| Compound | Case | Method | Remark | Result |
|---|---|---|---|---|
| wurtzite AlN doped with 33.3% Gd on the cation sites | (0001) film at +1% biaxial strain, one quasi-random Al32Gd16N48 cell, uniform polarization reversal through the layered hexagonal structure | DFT (PBEsol) | not checked against measurements | barrier height for polarization switching 290.8 meV per formula unit; energy of the switched state referenced to the as-built state, dopants staying on the same sites 1.7 meV per formula unit |
| wurtzite AlN with Ca on 8.33% of the cation sites and Zr on 8.33% of the cation sites | stress-free, one quasi-random Al40Ca4Zr4N48 cell, uniform polarization reversal through the layered hexagonal structure | r2SCAN+rVV10 | not checked against measurements | barrier height for polarization switching 195.0 meV per formula unit; energy of the switched state referenced to the as-built state, dopants staying on the same sites 14.9 meV per formula unit; spontaneous polarisation along c, taken as half the switched charge 121.8 μC/cm2 |
| polar orthorhombic (Pca21) Hf0.5Zr0.5O2 with Mg on 3.12% of the cation sites and compensating vacancies on 1.56% of the O sites | (111) film at -1% biaxial strain, one quasi-random Zr16Hf15MgO63 cell, uniform polarization reversal with the polar and spacer layers swapping roles | HSE06 on r2SCAN+rVV10 geometries | not checked against measurements | barrier height for polarization switching 51.6 meV per formula unit |
| polar orthorhombic (Pca21) ZrO2 with Mg on 3.12% of the cation sites and compensating vacancies on 1.56% of the O sites | (111) film at -2% biaxial strain, one quasi-random Zr31MgO63 cell, uniform polarization reversal with the polar and spacer layers swapping roles | DFT (PBEsol) | not checked against measurements | barrier height for polarization switching 37.6 meV per formula unit; energy of the switched state referenced to the as-built state, dopants staying on the same sites 27.3 meV per formula unit; spontaneous polarisation along c, taken as half the switched charge 53.0 μC/cm2 |
| wurtzite-structure AlN containing 16.7 at.% zinc and 8.33 at.% tantalum relative to total cations | stress-free, one quasi-random Al36Zn8Ta4N48 cell, lowest unconstrained path found for polarization reversal in 48 formula units | r2SCAN+rVV10 | not checked against measurements | barrier height for polarization switching 82.4 meV per formula unit |
| wurtzite GaN doped with 8.33% Lu on the cation sites | (0001) film at -3% biaxial strain, one quasi-random Ga44Lu4N48 cell, uniform polarization reversal through the layered hexagonal structure | HSE06 on r2SCAN+rVV10 geometries | not checked against measurements | barrier height for polarization switching 612.5 meV per formula unit |
| wurtzite AlN with Ca on 25% of the cation sites and Si on 25% of the cation sites | stress-free, one quasi-random Al24Ca12Si12N48 cell, uniform polarization reversal through the layered hexagonal structure | r2SCAN meta-GGA | not checked against measurements | barrier height for polarization switching 327.0 meV per formula unit; energy of the switched state referenced to the as-built state, dopants staying on the same sites 11.9 meV per formula unit; spontaneous polarisation along c, taken as half the switched charge 119.9 μC/cm2 |
| Si-substituted Pca2₁ HfO2, 6.25% of cation sites | (001) film at -1% biaxial strain, one quasi-random Hf30Si2O64 cell, uniform polarization reversal with oxygen crossing the cation planes, through Pbcm | HSE06 on r2SCAN+rVV10 geometries | not checked against measurements | barrier height for polarization switching 211.5 meV per formula unit |
| polar orthorhombic (Pca21) HfO2 with Co on 9.38% of the cation sites and compensating vacancies on 4.69% of the O sites | stress-free, one quasi-random Hf29Co3O61 cell, lowest unconstrained path found for polarization reversal in 32 formula units | HSE06 on r2SCAN+rVV10 geometries | not checked against measurements | barrier height for polarization switching 17.9 meV per formula unit |
| wurtzite-structure AlN containing 8.33 at.% zinc and 8.33 at.% silicon relative to total cations | (0001) film at -2% biaxial strain, one quasi-random Al40Zn4Si4N48 cell, uniform polarization reversal through the layered hexagonal structure | HSE06 on r2SCAN+rVV10 geometries | not checked against measurements | barrier height for polarization switching 608.7 meV per formula unit |
| wurtzite AlN doped with 8.33% Gd on the cation sites | (0001) film at +2% biaxial strain, one quasi-random Al44Gd4N48 cell, uniform polarization reversal through the layered hexagonal structure | r2SCAN+rVV10 | not checked against measurements | barrier height for polarization switching 288.0 meV per formula unit; energy of the switched state referenced to the as-built state, dopants staying on the same sites 0.7 meV per formula unit |
| polar orthorhombic (Pca21) Hf0.5Zr0.5O2 with Y on 6.25% of the cation sites and compensating vacancies on 1.56% of the O sites | (111) film at -1% biaxial strain, one quasi-random Hf15Zr15Y2O63 cell, uniform polarization reversal through the tetragonal structure | DFT (PBEsol) | not checked against measurements; probably an upper bound | barrier height for polarization switching 47.7 meV per formula unit |
| polar o-phase of HfO2 (Pca2₁) | (111) film at +2% biaxial strain, uniform polarization reversal with the polar and spacer layers swapping roles | r2SCAN+rVV10 | not checked against measurements | barrier height for polarization switching 65.1 meV per formula unit; spontaneous polarisation along c, taken as half the switched charge 48.6 μC/cm2; spontaneous polarisation normal to the film surface, P_s,⊥ 27.7 μC/cm2 |
| Al0.75Sc0.25N (wurtzite), Ti content 12.5% of cation sites, compensating cation vacancies 4.17% of cation sites | stress-free, one quasi-random Al28Sc12Ti6N48 cell, uniform polarization reversal through the layered hexagonal structure | DFT (PBEsol) | not checked against measurements | barrier height for polarization switching 27.0 meV per formula unit; energy of the switched state referenced to the as-built state, dopants staying on the same sites 14.7 meV per formula unit; spontaneous polarisation along c, taken as half the switched charge 84.3 μC/cm2 |
| Ti-substituted Pca2₁ HfO2, 6.25% of cation sites | (111) film at 0% biaxial strain, one quasi-random Hf30Ti2O64 cell, lowest unconstrained path found for polarization reversal in 32 formula units | r2SCAN+rVV10 | not checked against measurements | barrier height for polarization switching 51.1 meV per formula unit |
| polar orthorhombic (Pca21) Hf0.5Zr0.5O2 with Gd on 6.25% of the cation sites and compensating vacancies on 1.56% of the O sites | (001) film at -3% biaxial strain, one quasi-random Hf15Zr15Gd2O63 cell, uniform polarization reversal with the polar and spacer layers swapping roles | r2SCAN meta-GGA | not checked against measurements | barrier height for polarization switching 55.7 meV per formula unit; energy of the switched state referenced to the as-built state, dopants staying on the same sites 28.1 meV per formula unit; spontaneous polarisation along c, taken as half the switched charge 56.8 μC/cm2 |